compound & symmetry & functional & result & observed \\
\hline
As$_3$SbSe$_3$Te$_3$ & Cm, #8 & GGA-PBEsol & density 6.213 g/cm³; mean distance to the nearest neighbour 2.708 Å; lattice constant a 19.23 Å; lattice constant b 3.966 Å; lattice constant c 6.841 Å; β of the conventional cell 98.22 ° & - \\
rocksalt SnSe & - & GGA-PBEsol & density 6.230 g/cm³; mean distance to the nearest neighbour 2.975 Å; lattice constant a 5.951 Å; mean distance from the Sn site to its 6 nearest neighbours 2.975 Å & a = 6.02 Å (cF8); SnSe (Pnma): density = 6.18 g/cm³ (theoretical (fully dense) density) \\
ordered PbS$_{0.2}$Te$_{0.8}$ & C2/m, #12 & GGA-PBEsol & density 8.284 g/cm³; mean distance to the nearest neighbour 3.139 Å; lattice constant a 7.751 Å; lattice constant b 4.474 Å; lattice constant c 18.45 Å; β of the conventional cell 98.39 ° & - \\
IrWO$_5$ & Amm2, #38 & GGA-PBEsol & density 8.289 g/cm³; mean distance to the nearest neighbour 1.893 Å; lattice constant a 3.770 Å; lattice constant b 3.924 Å; lattice constant c 12.35 Å; mean distance from the Ir site to its 6 nearest neighbours 1.965 Å & - \\